First-principles data

formula; space group; system; functional; remark; result
Ni2CuZn; P4/mmm; -; DFT (r2SCAN); the magnetic order is undecided; total magnetic moment per atom 0.17 μB per atom
Lu₂ZrN₂(10-13); P-3m1, trigonal; -; r2SCAN+rVV10; -; surface energy σ 1.66 J m⁻²
TlGaO₂; R32, rhombohedral; -; DD-RSH-CAM with spin-orbit coupling; -; computed minimum direct energy gap less the fundamental gap with the dielectric-dependent range-separated hybrid DD-RSH-CAM 0.21 eV
LuMnSi2; C2/m; -; DFT (r2SCAN); -; "maximum magnetic moment on an individual atom 2.38 μB; magnetization 0.00 T; Fermi-level spin polarization magnitude 0.00 %; energetic preference for ferromagnetism over the lowest-lying alternative ordering -58 meV per magnetic atom"
Li6Zn3N4; P3m1; -; DFT (r2SCAN); -; volume 9.8 Å³/atom
K₂HfO₃; P6₃/mcm, hexagonal; -; DFT (r2SCAN); -; "density 5.60 g cm⁻³; energy above the lowest-energy combination of other phases -29 meV per atom; E_coh 5.50 eV atom⁻¹"
K2CaSnO4; I-4; (100) surface; the study of adsorption in HSE06 (starting from r2SCAN's structures); -; HSE06-calculated hydrogen adsorption energy ΔE_H 0.03 eV
PaCo₅H₂; Cmmm, orthorhombic; -; DFT (r2SCAN); -; K_0 163 GPa